DFT results

| formula | space group | method | modulus of rigidity [GPa] | tensile modulus [GPa] |
|---|---|---|---|---|
| tetragonal CaPt2Zn4 | P42/mnm, tetragonal | DFT-PBEsol | 28 | 78 |